Computed values

formula & system & functional & remark & result \\
\hline
amorphous SiO$_{2}$ film surface with an areal OH density of 4.1/nm² & reaction CHO2* + H2 → HCOOH + H* at a full inhibitor layer of HCOOH (bound by HCOOH + OH* → CHO2* + H2O; 4.1 per nm²), surface cell area 1.45 nm², p = 10 Pa & transition-state theory on ωB97M-V//r2SCAN+rVV10 & r2SCAN+rVV10 missed its lab check on layers' densities and losses; one patch of a glass that a learned potential made; the slab has a lower form & activation energy of the reaction from the adsorbed state, from the local Arrhenius slope at 250 °C 1.30 eV; log10 of the first-order rate constant for reaction of the adsorbed species, in s⁻¹, at 250 °C -3.1; log10 of the reverse rate constant in s⁻¹ at 250 °C 4.7; Arrhenius activation energy for product desorption into the gas phase at 250 °C 0.40 eV; log10 of the desorption rate constant of the gaseous product in s⁻¹ at 250 °C 11.8; log10 of the fraction of impinging molecules that react at 250 °C -15.7 \\
Ru(0001) (clean surface) & reaction HfCp(NMe2)3 → C11H22HfN3* + H* (by C-H scission; HfCp(NMe2)3 = (cyclopentadienyl)tris(dimethylamido)hafnium) at a full inhibitor layer of 1-hexyne (bound by BuCCH → C6H9* + ½ H2; 6.3 per nm²), surface cell area 1.57 nm², p = 10 Pa & transition-state theory on r2SCAN+rVV10 & not checked against measurements; from a constrained structure, not a true saddle; with estimated vibrations & activation energy of the reaction from the adsorbed state, from the local Arrhenius slope at 250 °C 8.52 eV; log10 of the attempt frequency for reaction from the adsorbed state in s⁻¹ at 250 °C 8.4; log10 of the first-order rate constant for reaction of the adsorbed species, in s⁻¹, at 250 °C -73.7; log10 of the fraction of impinging molecules that react at 250 °C -87.9 \\
amorphous Si3N4 with 4.3 NH2 and 4.3 NH per nm² & reaction N-H* + Hf(NMe2)4 → N-Hf(NMe2)3* + HNMe2 (Hf(NMe2)4 = tetrakis(dimethylamido)hafnium) at a full inhibitor layer of butylamine (bound by BuNH2 → C4H11N*; 1.7 per nm²), less one molecule per cell,, 1.16 nm² cell, gas at 10 Pa & transition-state theory on ωB97M-V//r2SCAN+rVV10 & not checked against measurements; its edge-sharing tetrahedra may be unusually reactive; one patch of a glass that a learned potential made; the slab has a lower form; with estimated vibrations & activation energy of the reaction from the adsorbed state, from the local Arrhenius slope at 250 °C 0.48 eV; log10 of the first-order rate constant for reaction of the adsorbed species, in s⁻¹, at 250 °C 8.4; log10 of the fraction of impinging molecules that react at 250 °C 0.0 \\
W(110) (clean surface) & reaction [C4H9O3P]H* + MoO2Cl2 → [C4H9O3P]MoOCl2(OH)* at a full inhibitor layer of butylphosphonic acid (bound by BuPO3H2 → PC4H10O3* + ½ H2; 5.4 per nm²), less one molecule per cell,, surface cell area 1.48 nm², p = 10 Pa & transition-state theory on rev-vdW-DF2//r2SCAN+rVV10 & not checked against measurements; from a constrained structure, not a true saddle; its electronic state is in doubt; the adsorbed precursor is ionized, so this holds only at about one per cell; the reference layer relaxed to a lower form; the top may be a constrained point on the way into the layer; with estimated vibrations & activation energy of the reaction from the adsorbed state, from the local Arrhenius slope at 400 °C 0.57 eV; log10 of the first-order rate constant for reaction of the adsorbed species, in s⁻¹, at 400 °C 7.9 \\